First-principles data

## TiCoNi2Al4 intermetallic (space group Pm, monoclinic), at the lattice parameters of TiCoNi2Si4
WC results
calculated energy band gap: 0.00 eV

## Cd2TiGeO6 (space group R3, rhombohedral), +2% biaxial strain parallel to (0001)
GGA-PBE results
cell volume per atom: 12.3 Å³ per atom

## GeSi7C8 (space group R3m), -3% uniaxial strain along [0001], other dimensions held
GGA-PBE results
average distance from each atom to its closest neighbor: 1.865 Å
smallest first-neighbour distance of germanium: 1.920 Å
maximum first-shell bond length around germanium: 1.958 Å

## potassium sodium copper chloride K3NaCuCl6 (space group R-3m, rhombohedral)
LDA results
calculated energy band gap: 0.00 eV

## PtS (space group P42/m), on the lattice of PdS
r²SCAN results
calculated energy band gap: 0.39 eV
experimental value: unstrained PtS (P42/mmc): optical gap = 0.8 eV (300 K, direct)

## ordered Mg0.5Zn0.5Cl2 (space group C2/m, monoclinic), -1.6% biaxial strain parallel to (100)
PBEsol+D3 results
cell volume per atom: 20.3 Å³ per atom

## YTaO4 (space group P4/nbm)
LDA results
CBM effective mass: 2.86 m0

## TaCuCo2 intermetallic (space group P4/mmm, tetragonal)
r²SCAN results
near-Fermi-level density of states (DOS, window half-width ≈ 0.2 eV): 0.163 states/eV per atom
avg. Fermi velocity vF: 4.420 10⁵ m/s

## AlB2As3 (space group Amm2, orthorhombic)
rVV10 results
calculated Eg^dir: 0.836 eV

## rubidium silver oxide RbAgO (space group I4/mmm, tetragonal)
GLLB-SC results
CBM effective mass: 0.64 m0

## gallium indium oxide GaInO3 (space group R3m, rhombohedral)
SevenNet-0 (machine-learned potential) results
formation enthalpy: -1.46 eV per atom

## gadolinium lead germanide Gd2PbGe2 (space group P4/mbm, tetragonal)
PBE+U results
maximum atom-resolved spin moment: 6.960 μB

## calcium indium arsenide Ca2In3As3 (space group P4mm, tetragonal), +1% [110] uniaxial strain
GGA-PBEsol results
calculated energy band gap: 0.00 eV

## Mg3S2Se (space group P3m1, trigonal)
PET-OMAD-S (machine-learned potential) results
remark: without LO-TO splitting
highest phonon wavenumber at q = 0 (without LO–TO splitting): 362 1/cm

## HfNb3O8 (space group Cmmm)
GGA-PBEsol results
near-Fermi-level density of states (DOS, window half-width ≈ 0.4 eV): 0.545 states/eV per atom

## ordered Mg0.5Cd0.25Zn0.25O (space group Pm, monoclinic), -0.8% biaxial strain parallel to (001)
HSE06@PBE results
calculated energy band gap: 2.77 eV